First-principles data

Calculations on B-type europium(III) oxide with r2SCAN yield a μ_0M_s of 1.91 T. Calculations on CaPt2Al5 [Immm, no. 71] with r2SCAN yield a reflectivity (450 nm) of 56 %, a reflectivity (550 nm) of 56 %, a reflectivity (633 nm) of 56 % and a reflectivity (650 nm) of 56 %. Calculations on La4SiBiTe2 [P2/m, no. 10] with r²SCAN+rVV10 yield a L* value of 64, a CIELAB a* of -2, a b* of -2 and a chroma C* of 3. Calculations on Cs2LiGaF6 [P-3m1, no. 164] with r2SCAN yield a bulk modulus of 29 GPa.